First-principles data

* MgCdTe2 (P-4m2): RPA@r2SCAN mixing energy relative to CdTe and MgTe in the F-43m structure 4.628 meV per atom